Mg6Ir [Cmcm], neutral C interstitial, 42-atom cell | DFT-LDA | DOS within ~0.4 eV of EF: 0.418 states/eV per atom
CaV₂O₆ [C2/m], rhenium-on-vanadium substitution (Re_V), dopant: Re, 16.7% | DD-RSH-CAM (remark: doubtful) | calculated largest spacing between adjacent energy levels near the Fermi level: 3.698 eV | total magnetization of the cell: 2 Bohr magnetons
YCr₂O₆ [P3̄1m] | r2SCAN meta-GGA | DOS within ~0.4 eV of EF: 0.417 states/eV per atom | DOS spin polarization near EF: 100 % | maximum local spin moment: 1.580 Bohr magnetons
Ta₂W₃S₁₀ [P1] | EV93 | DOS within ~0.4 eV of EF: 0.315 states/eV per atom
In₄PAs₃ [Pmn2₁], (100) surface, 6.4 Å thick | HISS | calculated smallest direct gap: 1.246 eV
Ca₂SnGeSe₄ [P2/m], neutral selenium vacancy defect (Vac_Se) (next to 3 Ca, 2 Ge and 1 Sn), 32-atom cell, μi = μi(pure element) | r2SCAN+rVV10 (remark: doubtful: it includes the strain energy of another functional's geometry) | ΔEf: 3.16 eV
AcYTl₂Se₄ [P2/m], neutral thallium on the actinium site (Tl_Ac), 32 atoms/cell | r2SCAN-L | calculated largest spacing between adjacent energy levels near the Fermi level: 1.399 eV | calculated highest occupied to lowest unoccupied eigenvalue gap: 0.000 eV
Ti₂MnTe₆ [P3̄m1], neutral manganese on the titanium site (Mn_Ti), 36 atoms/cell | r2SCAN+rVV10 | average outward displacement of the defect's nearest neighbors: -0.019 Å | maximum change in position of a host atom: 0.045 Å